| Compound | Symmetry | Theory | Result |
|---|---|---|---|
| Ti4Nb4SeS3 | I4mm | rVV10 | N(E) within ~0.4 eV of EF 0.663 states/eV per atom; GH 46.69 GPa; Young's modulus (Voigt–Reuss–Hill average) 115.4 GPa; frequency of the highest optical mode at Γ in the computed cell 328.9 cm^-1; alloy formation enthalpy from the P4/nmm parent compounds TiNbSe and TiNbS 2.800 meV atom⁻¹; Poisson's ratio (Voigt–Reuss–Hill average) 0.236 |
| TaNbPd2 | P4/mmm | r²SCAN | N(E) within ~0.4 eV of EF 0.701 states/eV per atom; frequency of the highest optical mode at Γ in the computed cell 229.2 cm^-1; alloy formation enthalpy from the P4/mmm parent compounds NbPd and TaPd -2.642 meV atom⁻¹ |
| CSi11 | P3m1 | HLE17 | N(E) within ~0.4 eV of EF 0.034 states/eV per atom |
| Sm2CuAl | P4/mmm | HSE | N(E) within ~0.4 eV of EF 0.783 states/eV per atom; spin polarization near the Fermi level 27.14 %; largest local spin magnetic moment μ_spin 5.852 Bohr magnetons |
| NbFeNiGa | I-4m2 | GGA-PBEsol | N(E) within ~0.4 eV of EF 0.708 states/eV per atom; spin polarization near the Fermi level 1.83 %; largest local spin magnetic moment μ_spin 1.113 Bohr magnetons |
| Zr2Ti3WC6 | P4/mmm | DFT-LDA | N(E) within ~0.4 eV of EF 0.300 states/eV per atom |
| TiAgGa | Amm2 | HSE | N(E) within ~0.4 eV of EF 0.464 states/eV per atom; frequency of the highest optical mode at Γ in the computed cell 224.7 cm^-1 |
| PdNi2AuSn2 | Cmmm | r²SCAN | N(E) within ~0.4 eV of EF 0.548 states/eV per atom; frequency of the highest optical mode at Γ in the computed cell 242.9 cm^-1 |